HSE06 predicts that F on O's site next to Sn on Hf's site in monoclinic HfO2 (P21/c) (charge 0, spin 1/2, on the O site with 3 Hf at a mean 2.08 Å, about C1 symmetry, nucleus: O with 3 Hf at 2.09 to 2.20 Å, 2.55 Å from the atom with the most spin) (remark: this charge is never the stable one) has a p-orbital spin population in the atom's PAW sphere of 0.045 electrons.
HSE06 gives the N–Nb complex (N(O)–Nb(Zr)) in baddeleyite (zirconium(IV) oxide) (charge +1, spin 1/2, on the O site with 3 Zr at a mean 2.09 Å, about C1 symmetry, nucleus: O with 3 Zr at 2.19 to 2.28 Å and 1 Nb at 2.23 Å, 2.85 Å from the atom with the most spin) (remark: this charge is never the stable one) a p-orbital spin population in the atom's PAW sphere of 0.018 electrons.